Q: What does SevenNet-0 (machine-learned potential) give for Au3TeO3F3 in R3 (remark: doubtful: it relaxed to a cell whose proportions differ from the given one's by over 8%)?
A: The frequency of the lowest Γ-point optical mode (negative values denote imaginary frequencies) is -47.04 1/cm.

Q: What does PBEsol give for GaAlCo<sub>4</sub>La<sub>4</sub> in C2?
A: The mean atomic volume is 19 Å3/atom.

Q: What does PET-OMat-S (machine-learned potential) give for FePt2Ga in I4/mmm (+1% uniaxial strain along [001])?
A: The mean atomic volume is 15 Å3/atom.

Q: What does PBEsol give for Hg<sub>3</sub>Zn<sub>4</sub>Se<sub>3</sub>Te<sub>4</sub> in R3m (ε<sub>biax</sub> = +2% in the (0001) plane)?
A: The energy relative to the unstrained structure is 5.452 meV per atom and the half-trace of the in-plane stress tensor (compression negative) is 1.561 GPa.

Q: What does r2SCAN give for PdCu2Si in P4/mmm (remark: doubtful)?
A: The Fermi-surface average of v<sub>F</sub> is 8.039 10⁵ m/s.

Task: estimate the r²SCAN+SOC result for InFe<sub>2</sub>Si in P4/mmm (keeping the Fe<sub>2</sub>AlSi lattice).
Answer: net spin moment 0.1 Bohr magnetons per atom

Task: estimate the r2SCAN result for GdAu2Mg in Fm-3m (on the lattice of GdAu2Li).
Answer: Debye temperature derived from elastic moduli 120.3 K

Task: estimate the r2SCAN result for Nb<sub>2</sub>Pb<sub>3</sub>O<sub>8</sub> in R-3m (keeping the Ba<sub>3</sub>Nb<sub>2</sub>O<sub>8</sub> lattice) (remark: doubtful).
Answer: orientationally averaged effective hole mass (harmonic average) 2.729 m0